Computed values

We ran r²SCAN+rVV10 on tetrakis(dimethylamido)zirconium adsorbed on bare Mo(110) (1.12 nm² cell) (remark: crowded by its periodic images) and found that its shortest Zr–Mo distance between the molecule and the surface (Zr in the molecule, Mo in the surface) is 2.96 Å, its shortest N–Mo distance between the molecule and the surface (N in the molecule, Mo in the surface) is 2.27 Å, its largest Zr-N bond stretch on adsorption is 8 % and its q_Bader of the adsorbed molecule is -0.47 e.